Calculated properties

r²SCAN gives Sc₃PdGe₃ [C2/m, #12] an average Sc Bader charge of 1.53 e, an average Pd Bader charge of -0.98 e and an average Ge Bader charge of -1.20 e. r2SCAN+rVV10 gives BaPbSnCl₆ [P4₂nm, #102] a Vzz(Ba) of 5.98 ×10²¹ V/m², an asymmetry parameter η of the Ba EFG tensor of 0.12, a magnitude of the Ba quadrupole coupling constant of 34.1 MHz, a highest Ba NQR frequency of 17.1 MHz, a Vzz(Pb) of -5.88 ×10²¹ V/m² and an asymmetry parameter η of the Pb EFG tensor of 0.99. r2SCAN+U predicts that ZnCoF₅ [P-1, #2] has a TN of 23 K, a mean-field transition temperature TMF of 65 K, an asymptotic Curie temperature of -85 K, a magnon band width of 9.9 meV, a maximum magnon velocity v_max of 4.7 km/s and a lowest magnon velocity of 0.59 km/s. HSE06 gives Bi2MnGaO6 [P1] a calculated energy band gap of 2.49 eV. r²SCAN gives NaEuAg₂In₄ [Amm2, #38] a 5d-projected electron count per Eu site in the occupied bands of 1.7, an occupied Eu 5d band center relative to the Fermi level of -2.89 eV, a 4f-projected electron count per Eu site in the occupied bands of 6.9, an occupied Eu 4f band center relative to the Fermi level of -0.36 eV, a 4d-projected electron count per Ag site in the occupied bands of 9.7 and an occupied Ag 4d band center relative to the Fermi level of -5.29 eV. HSE06 gives GdCuPb [P6₃/mmc, #194] a calculated energy band gap of 0.00 eV. r²SCAN gives Hf₂ZrPtAu₂Al₃ [Amm2, #38] an average interband ε₂ between 800 and 2500 nm of 31. r²SCAN predicts that CuOsO4 [P2/c] has a magnetic moment at the Cu site of -0.29 μB and a magnetic moment at the Os site of 0.55 μB. r2SCAN+rVV10 gives RbAgSn₂Br₆ [R3, #146] an average volume per atom of 34.6 Å³ per atom. r2SCAN shifted to the HSE06 gap predicts that Pb₂MgUO₆ [P2₁/c, #14] has a refractive index at 589 nm nearly normal to the ab plane of 2.34, a refractive index along the b axis at 589 nm of 2.39 and a refractive index at 589 nm in a direction 4° from the a axis of 2.42. r²SCAN predicts that K₃GaO₃ [C2/m, #12] has a hole effective mass mh* at 13° to the [101] axis of 8.2 m0 and a hole effective mass mh* at 19° to the [10−1] axis of 23 m0. r²SCAN gives Pd₈Sn₂Te [I4/mmm, #139] a minimum palladium–tellurium bond distance d_min of 2.69 angstrom, a minimum palladium–tin bond distance d_min of 2.78 angstrom and a nearest-neighbour spacing d(Pd–Pd) of 2.80 angstrom. r²SCAN gives La₂IrSn₄ [Amm2, #38] a total DOS at the Fermi energy calculated with SOC of 0.51 per eV per atom. r²SCAN predicts that Ti₄AuAlC₂ [P-6m2, #187] has an absorptive part of the interband relative permittivity at 3 eV of 13 and an absorptive part of the interband relative permittivity at 5 eV of 11. r2SCAN+rVV10 gives CoRhTe₄ [P2/m, #10] a magnetic moment of 0.00 Bohr magnetons per atom. r2SCAN+rVV10 gives Y₅Bi₂Sb₂ [Cmce, #64] a 4d-projected electron count per Y site in the occupied bands of 2.1, an occupied Y 4d band center relative to the Fermi level of -2.42 eV, a 6s-projected electron count per Bi site in the occupied bands of 1.6, an occupied Bi 6s band center relative to the Fermi level of -11.37 eV, a 6p-projected electron count per Bi site in the occupied bands of 3.8 and an occupied Bi 6p band center relative to the Fermi level of -2.85 eV.